First-principles data

Compound, Space group, Case, Functional, Remark, Result
SiO2 on Si(001) (model 2), -, "Si atom (bonded to 1 H at 1.49 Å, 1 O at 1.63 Å and 2 Si at 2.29 to 2.31 Å; bonded to the added H; 2.3 Å into the Si from the interface) at an O vacancy with added H (charge -1; 1.1 Å into the Si from the interface) in a stack", HSE06 ΔSCF, atoms' shifts narrowly missed their lab check; one small model of the interface; the passivant doesn't stay bonded at the defect; the frozen core made Si's shifts 12% too large in test molecules, silicon 2p core-electron binding energy relative to its average inside the Si with the defect absent 0.21 eV
model 2 of SiO2 on polar 4H-SiC surfaces, -, Si atom (bonded to 4 C at 1.85 to 1.88 Å; 1.8 Å from the defect's centre; 1.4 Å into the 4H-SiC from the interface at the C face (000-1) of 4H-SiC) at a C dangling bond (backed by three Si) (charge 0; spin moment 1 μB; 1.0 Å into the 4H-SiC from the interface at the C face (000-1) of 4H-SiC) in a stack, r2SCAN ΔSCF on HSE06 geometries, atoms' shifts narrowly missed their lab check; one small model of the interface; the mean of any spin-split line; the frozen core made Si's shifts 12% too large in test molecules, Si 2p core-level shift relative to the same atom in the defect-free structure -0.07 eV
diamond cubic Si, Fd-3m, "H(i)–Ge(Si) center, charge -1, atom: Si with 1 H at 1.64 Å, 3 Si at 2.34 Å and 1 Ge at 2.58 Å, 1.6 Å from the defect", PBEsol ΔSCF on r2SCAN geometries, such values missed their lab check; one k-point can split like atoms by about 0.3 eV; the frozen core may make Si's shifts 10 to 20% too large; it gave Si-H's shift the wrong sign, Si 2p core-electron binding energy shift (ΔCEBE) relative to the pristine lattice -0.43 eV